In the lab, undoped GeO2 (hexagonal, quartz type, P3121) shows a band gap of 6.6 eV. We ran HSE06@PBE on nitrogen replacing oxygen (N$_{\mathrm{O}}$) in α-quartz GeO$_2$ (16.7% N) (remark: doubtful) and found that its computed largest E$_g$ near the Fermi energy is 2.796 eV. When an ultrathin sheet of GeTiO$_3$ is calculated with DFT (PBEsol), the computed largest E$_g$ near the Fermi energy is 1.717 eV and the computed HOMO-LUMO energy gap ΔE$_{HL}$ is 1.717 eV. We ran HSEsol on a neutral zinc antisite on the tin site (Zn$_{\mathrm{Sn}}$) in stannite-type Cu$_2$ZnSnS$_4$ (32-atom cell) (remark: doubtful) and found that its computed largest E$_g$ near the Fermi energy is 0.514 eV and its total spin moment per cell is 2 μ_B. We ran mBJ on 2H-AuAlO$_2$ [P6$_3$/mmc] and found that its computed largest E$_g$ near the Fermi energy is 1.204 eV and its computed HOMO-LUMO energy gap ΔE$_{HL}$ is 1.204 eV. When a neutral Zn vacancy (site 4 of 7) in Zn7S4Se2Te [R3m] (42-atom cell) is calculated with DFT (PBEsol), the computed largest E$_g$ near the Fermi energy is 0.320 eV and the computed HOMO-LUMO energy gap ΔE$_{HL}$ is 0.000 eV. When fluorine replacing oxygen (F$_{\mathrm{O}}$) (site 5 of 5) in Y$_2$GeSiO$_7$ [Cm] (1 in 21) is calculated with HSE06@PBE, the computed largest E$_g$ near the Fermi energy is 3.628 eV, the computed HOMO-LUMO energy gap ΔE$_{HL}$ is 1.425 eV, the total spin moment per cell is 1 μ_B and the maximum local spin moment is 0.161 μ_B. We ran DFT (PBEsol) on sodium hydride (NaH) [I4/mmm] (under +0.5% of biaxial strain in the (001) plane) and found that its computed largest E$_g$ near the Fermi energy is 3.595 eV and its computed HOMO-LUMO energy gap ΔE$_{HL}$ is 3.595 eV. We ran hybrid DFT (HSE06) on a neutral native tellurium interstitial (Te$_{\mathrm{i}}$) in zinc cadmium telluride (ZnCdTe$_2$) [I$\bar{4}$2d] (32-atom cell) and found that its computed largest E$_g$ near the Fermi energy is 1.801 eV and its computed HOMO-LUMO energy gap ΔE$_{HL}$ is 1.801 eV. We ran DFT (r2SCAN) on magnesium replacing sodium (Mg$_{\mathrm{Na}}$) in NaNCO [R3m] (1 in 8) and found that its computed largest E$_g$ near the Fermi energy is 4.505 eV and its computed HOMO-LUMO energy gap ΔE$_{HL}$ is 0.000 eV. When K$_3$ClI$_2$ [P$\bar{3}$m1] is calculated with r²SCAN+D3(BJ), the computed largest E$_g$ near the Fermi energy is 4.528 eV and the computed HOMO-LUMO energy gap ΔE$_{HL}$ is 4.528 eV. As measured, Si0.5Ge0.5 (alloy, amorphous) has an optical gap of 1.43 eV (film, hydrogenated a-Si,Ge:H, about 50 at.% Ge, magnetron sputtered, Tauc plot). When zincblende SiGe is calculated with HSE06@PBE, the computed largest E$_g$ near the Fermi energy is 1.199 eV and the computed HOMO-LUMO energy gap ΔE$_{HL}$ is 1.199 eV. When undoped HfO2 (phase not stated) is measured, the band gap is 5.8 eV. We ran DFT (LDA) on Pd substituting for Hf in anatase HfO2 [I41/amd] (under -0.5% of biaxial strain in the (001) plane, 1 in 10) and found that its computed largest E$_g$ near the Fermi energy is 2.135 eV and its computed HOMO-LUMO energy gap ΔE$_{HL}$ is 1.798 eV. In the lab, undoped HgSe (F-43m) shows a band gap of 0.0 eV (zero-gap material). When a neutral selenium antisite on the mercury site (Se$_{\mathrm{Hg}}$) in cinnabar-type HgSe [P3$_1$21] (24-atom cell) is calculated with HSE06@PBE, the computed largest E$_g$ near the Fermi energy is 0.792 eV and the computed HOMO-LUMO energy gap ΔE$_{HL}$ is 0.792 eV. We ran LAK on sulfur replacing nitrogen (S$_{\mathrm{N}}$) (next to 1 Ge and 2 Si) in GeSi$_5$N$_8$ [I$\bar{4}$] (1 in 16) and found that its computed largest E$_g$ near the Fermi energy is 2.160 eV and its computed HOMO-LUMO energy gap ΔE$_{HL}$ is 0.000 eV. We ran DFT (PBE) on carbon replacing nitrogen (C$_{\mathrm{N}}$) in Si$_2$N$_2$O [Cmc2$_1$] (1 in 16) and found that its computed largest E$_g$ near the Fermi energy is 3.470 eV. We ran hybrid DFT (HSE06) on magnesium zinc sulfide (MgZn$_5$S$_6$) [Cm] and found that its computed largest E$_g$ near the Fermi energy is 3.494 eV and its computed HOMO-LUMO energy gap ΔE$_{HL}$ is 3.494 eV.